Calculated properties

According to GFN1-xTB (tight binding), HfTi3Se8 (C2/m) (remark: doubtful: it relaxed to a cell whose proportions differ from the given one's by over 8%) has a bulk modulus of 69 GPa.
As measured, unstrained Fe3Al (Fm-3m) has a band gap of 0 eV (metallic, no gap). At the PBEsol+DMFT level, Fe3Al (Fm-3m) (-1% biaxial strain in the (111) plane) shows a calculated bandgap of 0.00 eV.